Computed values

With r2SCAN, we obtain for Ba$_2$PVN$_4$ (P4mm) a net magnetic moment of 0.13 μB/atom.